{"compound": "Y4Au5In", "space_group": "P4/mmm", "system": "(110) surface, 7.5 Å film", "method": "hybrid DFT (HSE06)", "remark": "doubtful", "DOS within ~0.2 eV of E_F [states/eV per atom]": 0.527}
{"compound": "Nb4B2SnAs", "space_group": "P-6m2", "system": "(11-20)-oriented surface, d_slab = 8.3 Å", "method": "DFT (PBEsol)", "DOS within ~0.2 eV of E_F [states/eV per atom]": 0.578}
{"compound": "MnCo4Ni8", "space_group": "C2/m", "system": "(1 0 0)-oriented surface, d_slab = 11.7 Å", "method": "DFT (r2SCAN)", "DOS within ~0.2 eV of E_F [states/eV per atom]": 0.916, "spin polarization ratio near the Fermi energy [%]": -69.43, "highest spin moment of any atom [μ_B]": 3.596}
{"compound": "MgAg2Cu", "system": "film with its surfaces parallel to the (110) planes, ~11 Å thick, outermost Ag replaced by Cd", "method": "BEEF-vdW", "DOS within ~0.2 eV of E_F [states/eV per atom]": 0.364}
{"compound": "SrCaAuAg", "system": "film with its surfaces parallel to the (110) planes, ~8 Å thick, outermost Ag replaced by Zn", "method": "rev-vdW-DF2", "DOS within ~0.2 eV of E_F [states/eV per atom]": 0.843}
{"compound": "MnAl2Ge", "system": "(001) film, about 8 Å thick (on the ordered crystal's own axes), with In for the outermost Al", "method": "DFT (PBEsol)", "DOS within ~0.2 eV of E_F [states/eV per atom]": 0.709, "spin polarization ratio near the Fermi energy [%]": -60.62, "highest spin moment of any atom [μ_B]": 2.318}
{"compound": "La9Ga4", "space_group": "I4/m", "system": "(1 0 1)-oriented surface, d_slab = 9.3 Å", "method": "r2SCAN+D3(BJ)+SOC", "DOS within ~0.2 eV of E_F [states/eV per atom]": 1.079}
{"compound": "Ba3Pt7Ga2", "space_group": "C2/m", "system": "(1 0 0)-oriented surface, d_slab = 13.8 Å", "method": "SOGGA", "DOS within ~0.2 eV of E_F [states/eV per atom]": 0.444}
{"compound": "Zr3NbN4", "space_group": "R-3m", "system": "(11-20)-oriented surface, d_slab = 6.4 Å", "method": "DFT (r2SCAN)", "DOS within ~0.2 eV of E_F [states/eV per atom]": 0.488}
{"compound": "NiZnAl4", "space_group": "I41/amd", "system": "(110) surface, 10.2 Å film", "method": "DFT (r2SCAN)", "DOS within ~0.2 eV of E_F [states/eV per atom]": 0.390}
{"compound": "Rb2IrO2F4", "space_group": "C2/m", "system": "(1 1 0)-oriented surface, d_slab = 5.2 Å", "method": "DFT (LDA)", "DOS within ~0.2 eV of E_F [states/eV per atom]": 0.593, "spin polarization ratio near the Fermi energy [%]": 98.05, "highest spin moment of any atom [μ_B]": 0.396}
{"compound": "TiTa2Mo3", "space_group": "P4/mmm", "method": "DFT (r2SCAN)", "DOS within ~0.2 eV of E_F [states/eV per atom]": 1.108}
{"compound": "SbSe2", "space_group": "R-3m", "method": "HSE06+D3(BJ)", "DOS within ~0.2 eV of E_F [states/eV per atom]": 0.548}
{"compound": "TaPt2", "system": "film with its surfaces parallel to the (001) planes, ~10 Å thick", "method": "BEEF-vdW", "DOS within ~0.2 eV of E_F [states/eV per atom]": 0.593}
{"compound": "SrIr2Ge2", "space_group": "I4/mmm", "system": "(1 0 0)-oriented surface, d_slab = 4.2 Å", "method": "HISS", "remark": "doubtful", "DOS within ~0.2 eV of E_F [states/eV per atom]": 0.407}
{"compound": "Ca2LaIr", "space_group": "Pnma", "system": "(100) surface, 11.3 Å film", "method": "SCAN+rVV10", "DOS within ~0.2 eV of E_F [states/eV per atom]": 0.999}